Compound	Functional	Remark	Result
(HfO2)0.38(TeO2)0.62 glass	r²SCAN+rVV10	a learned potential made the glass	density 6.499 g/cm³; Young's modulus 59.4 GPa; mean coordination of the cations 4.90; mean bond length 2.026 Å; formation energy -2.09 eV/atom
amorphous Co72Si18Ta10	r2SCAN	a learned potential made the glass	density 9.409 g/cm³; mean coordination 12.4; mean bond length 2.547 Å; formation energy -0.0990 eV/atom
(Ta2O5)0.42(Nb2O5)0.261(HfO2)0.319 glass	r²SCAN+rVV10	a learned potential made the glass	density 6.667 g/cm³; Young's modulus 80.3 GPa; mean coordination of the cations 5.81; mean bond length 1.989 Å; formation energy -3.07 eV/atom
(TiO2)0.601(Ta2O5)0.153(ZrO2)0.172(Nb2O5)0.074 glass	r²SCAN+rVV10	a learned potential made the glass	density 5.348 g/cm³; Young's modulus 105 GPa; mean coordination of the cations 5.77; mean bond length 1.979 Å; formation energy -3.20 eV/atom
(SiO2)0.883(K2O)0.117 glass	r²SCAN+rVV10	a learned potential made the glass	density 2.301 g/cm³; Young's modulus 53.7 GPa; mean coordination of the cations 4.66; mean bond length 2.042 Å; formation energy -2.90 eV/atom
amorphous Hf35Ti29Al20Si16 oxide	r²SCAN+rVV10	a learned potential made the glass	density 5.584 g/cm³; Young's modulus 125 GPa; mean coordination of the cations 5.45; mean bond length 1.952 Å; formation energy -3.35 eV/atom
B0.53Si0.47O1.017N0.479 glass	r²SCAN+rVV10	a learned potential made the glass	density 2.126 g/cm³; Young's modulus 69.3 GPa; mean coordination of the cations 3.41; mean bond length 1.547 Å; formation energy -2.08 eV/atom
(Al2O3)0.32(La2O3)0.242(HfO2)0.438 glass	r²SCAN+rVV10	a learned potential made the glass	density 6.176 g/cm³; Young's modulus 117 GPa; mean coordination of the cations 5.76; mean bond length 2.156 Å; formation energy -3.56 eV/atom
Si0.61Mg0.39O0.926N0.456 glass	a learned potential	-	density 2.748 g/cm³; number density 82.43 atoms/nm³; mean coordination of the cations 4.294
(Al2O3)0.724(HfO2)0.172(BaO)0.103 glass	r²SCAN+rVV10	a learned potential made the glass	density 4.126 g/cm³; Young's modulus 141 GPa; mean coordination of the cations 4.99; mean bond length 1.960 Å; formation energy -3.28 eV/atom
(Al2O3)0.303(B2O3)0.27(SiO2)0.361(La2O3)0.066 glass	r²SCAN+rVV10	a learned potential made the glass	density 2.895 g/cm³; Young's modulus 76.2 GPa; mean coordination of the cations 4.08; mean bond length 1.757 Å; formation energy -2.98 eV/atom
Al0.74Si0.26O0.765N0.577 glass	r²SCAN+rVV10	a learned potential made the glass	density 3.030 g/cm³; Young's modulus 180 GPa; mean coordination of the cations 4.19; mean bond length 1.807 Å; formation energy -2.28 eV/atom
amorphous Ge40Te53S7	r²SCAN+rVV10	a learned potential made the glass	density 5.257 g/cm³; Young's modulus 25.9 GPa; mean coordination 2.79; mean bond length 2.644 Å; formation energy 0.0229 eV/atom
a-B–Si–La–O–N (21.5 at.% B, 11.7 at.% Si, 7.3 at.% La, 45.2 at.% O and 14.3 at.% N)	r²SCAN+rVV10	a learned potential made the glass	density 3.379 g/cm³; Young's modulus 79.6 GPa; mean coordination of the cations 4.12; mean bond length 1.846 Å; formation energy -2.45 eV/atom
(SnO2)0.658(Ga2O3)0.268(In2O3)0.074 glass	r²SCAN+rVV10	a learned potential made the glass	density 6.179 g/cm³; Young's modulus 125 GPa; mean coordination of the cations 5.40; mean bond length 2.022 Å; formation energy -1.85 eV/atom
amorphous Ge33Se34Te21S12	r²SCAN+rVV10	a learned potential made the glass	density 4.481 g/cm³; Young's modulus 21.7 GPa; mean coordination 2.68; mean bond length 2.442 Å; formation energy -0.139 eV/atom
Y0.55Si0.38Al0.07O1.426N0.176 glass	r²SCAN+rVV10	a learned potential made the glass	density 4.130 g/cm³; Young's modulus 100 GPa; mean coordination of the cations 5.35; mean bond length 2.102 Å; formation energy -3.27 eV/atom
(HfO2)0.587(TiO2)0.326(Ta2O5)0.087 glass	r²SCAN+rVV10	a learned potential made the glass	density 7.691 g/cm³; Young's modulus 122 GPa; mean coordination of the cations 6.10; mean bond length 2.042 Å; formation energy -3.47 eV/atom
amorphous Co59B26Y15	r2SCAN	a learned potential made the glass	density 7.025 g/cm³; mean coordination 11.3; mean bond length 2.529 Å; formation energy -0.101 eV/atom
Al0.59Si0.34Hf0.07O0.749N0.638 glass	r²SCAN+rVV10	a learned potential made the glass	density 3.654 g/cm³; Young's modulus 184 GPa; mean coordination of the cations 4.33; mean bond length 1.831 Å; formation energy -2.22 eV/atom
(HfO2)0.843(Y2O3)0.081(ZrO2)0.076 glass	r²SCAN+rVV10	a learned potential made the glass	density 8.336 g/cm³; Young's modulus 134 GPa; mean coordination of the cations 6.29; mean bond length 2.127 Å; formation energy -3.74 eV/atom
amorphous Sb31Se63S6	r²SCAN+rVV10	a learned potential made the glass	density 4.948 g/cm³; Young's modulus 19.0 GPa; mean bond length 2.590 Å; formation energy -0.111 eV/atom
amorphous Al78Hf22 oxide	r²SCAN+rVV10	a learned potential made the glass	density 4.892 g/cm³; Young's modulus 151 GPa; mean coordination of the cations 4.97; mean bond length 1.891 Å; formation energy -3.34 eV/atom
(Ta2O5)0.471(Al2O3)0.182(HfO2)0.347 glass	r²SCAN+rVV10	a learned potential made the glass	density 7.408 g/cm³; Young's modulus 118 GPa; mean coordination of the cations 5.71; mean bond length 1.980 Å; formation energy -3.18 eV/atom
glassy Co68B15P17	r2SCAN	a learned potential made the glass	density 7.763 g/cm³; mean coordination 11.6; mean bond length 2.403 Å; formation energy -0.122 eV/atom
Si0.72Ca0.17Al0.11O0.562N0.809 glass	r²SCAN+rVV10	a learned potential made the glass	density 2.937 g/cm³; Young's modulus 160 GPa; mean coordination of the cations 4.38; mean bond length 1.910 Å; formation energy -1.92 eV/atom
Y0.67Hf0.25Si0.08O1.382N0.188 glass	r²SCAN+rVV10	a learned potential made the glass	density 6.064 g/cm³; Young's modulus 107 GPa; mean coordination of the cations 5.91; mean bond length 2.221 Å; formation energy -3.48 eV/atom
Ge32As25Te43 glass	r²SCAN+rVV10	a learned potential made the glass	density 5.235 g/cm³; Young's modulus 25.3 GPa; mean coordination 2.92; mean bond length 2.599 Å; formation energy 0.0729 eV/atom
amorphous Sn71Zn15In14 oxide	r²SCAN+rVV10	a learned potential made the glass	density 6.431 g/cm³; Young's modulus 119 GPa; mean coordination of the cations 5.57; mean bond length 2.069 Å; formation energy -1.73 eV/atom
Si0.61Al0.15Mg0.13B0.11O0.764N0.651 glass	r²SCAN+rVV10	a learned potential made the glass	density 2.719 g/cm³; Young's modulus 148 GPa; mean coordination of the cations 4.02; mean bond length 1.750 Å; formation energy -2.03 eV/atom
(SiO2)0.658(La2O3)0.248(Al2O3)0.094 glass	a learned potential	-	density 4.021 g/cm³; number density 68.64 atoms/nm³; mean coordination of the cations 5.212
(SiO2)0.627(B2O3)0.148(GeO2)0.189(Al2O3)0.036 glass	r²SCAN+rVV10	a learned potential made the glass	density 2.392 g/cm³; Young's modulus 51.9 GPa; mean coordination of the cations 3.75; mean bond length 1.598 Å; formation energy -2.65 eV/atom